Calculations on the initial uptake of tetrakis(dimethylamido)hafnium after the inhibitor bis(dimethylamino)dimethylsilane (100 Pa; a layer with a one-molecule gap in each cell wherever it stays) on TiN(111) bearing a full monolayer of O on the next N sites, one third of them capped with H, vs. amorphous HfO2 at 6.7 OH/nm² (precursor pressure at the surface 10 Pa) with transition-state theory on r2SCAN+rVV10 (no better than guessing on published processes) (remark: this method missed its lab check on sticking probabilities; first steps on ideal surfaces, not a film's selectivity; one patch of a glass that a learned potential made; this approach missed its lab check on selectivity; uptake on HfO2 may be too high; uptake on oxidised TiN is rough) yield a log10 of the uptake rate on oxidised TiN over that on HfO2 (150 °C) of 0.0, a log10 of the uptake rate on oxidised TiN over that on HfO2 (250 °C) of 0.0 and a log10 of the uptake rate on oxidised TiN over that on HfO2 (350 °C) of 0.0.